{"formula": "ScGaAlN3", "sg": "P3m1", "xc": "r2SCAN", "mh* (harmonic average over directions) [m_e]": 0.688}
{"formula": "orthorhombic Ga3In2P3S3", "sg": "Pmm2", "xc": "r2SCAN", "mh* (harmonic average over directions) [m_e]": 0.956}
{"formula": "orthorhombic CaO3 (calcium oxide)", "sg": "Aea2", "xc": "mTASK", "mh* (harmonic average over directions) [m_e]": 2.103}
{"formula": "Cu2HgI4", "sg": "P-42m", "xc": "LDA", "mh* (harmonic average over directions) [m_e]": 0.328}
{"formula": "Cs2MgGeCl6", "sg": "Fm-3m", "xc": "WC", "mh* (harmonic average over directions) [m_e]": 1.308}
{"formula": "orthorhombic YInN2 (yttrium indium nitride)", "sg": "Pmn21", "xc": "TASK", "remark": "doubtful", "mh* (harmonic average over directions) [m_e]": 1.536}
{"formula": "monoclinic Au2ZnGeS2Se2", "sg": "C2", "xc": "PBEsol", "remark": "doubtful: the gap is so narrow that the bands may be inverted", "mh* (harmonic average over directions) [m_e]": 0.159}
{"formula": "RbK3Na4S4", "sg": "I4mm", "xc": "AM05", "remark": "doubtful", "mh* (harmonic average over directions) [m_e]": 1.517}
{"formula": "Fr2NbSeI5", "sg": "I4mm", "xc": "r2SCAN", "remark": "doubtful", "mh* (harmonic average over directions) [m_e]": 0.955}
{"formula": "triclinic Ca2Li2Br5Cl", "sg": "P1", "xc": "PBEsol", "mh* (harmonic average over directions) [m_e]": 1.202, "GH [GPa]": 10.85, "VRH-averaged elastic modulus E [GPa]": 28.36, "highest Γ-point phonon frequency of the simulation cell [1/cm]": 277.1, "formation energy referenced to the R3c phases of LiCaCl3 and LiCaBr3 [meV per atom]": 3.062, "Hill-averaged Poisson ratio": 0.307}
{"formula": "monoclinic Sr5BaS2Se4", "sg": "C2/m", "xc": "HSE06", "mh* (harmonic average over directions) [m_e]": 0.535, "formation energy referenced to the Immm phases of Ba3SSe2 and Sr3SSe2 [meV per atom]": 8.509}
{"formula": "GaB2P3", "sg": "Imm2", "xc": "PBEsol", "mh* (harmonic average over directions) [m_e]": 0.276, "GH [GPa]": 104.3, "VRH-averaged elastic modulus E [GPa]": 248.1, "Hill-averaged Poisson ratio": 0.189, "estimated Vickers hardness (empirical correlation) [GPa]": 15.76}